Simulation summary

Compound  System  Method  Remark  net Ru gain per ALD cycle at a substrate temperature of 400 °C [atoms/nm²]
ruthenium thermal ALD on Ru(0001), metal precursor Ru(C5H5)2, co-reactant H<sub>2</sub>O  doses: 10 Pa for 2 s then 100 Pa for 10 s, with 5 s purges  a mean-field microkinetic model on r²SCAN+rVV10//rev-vdW-DF2 (worse than guessing on published processes)  this model missed its lab check; the model has no sink for the precursor's carbon, so any that stays limits growth; self-limited growth, with solid RuO2 favoured  2.0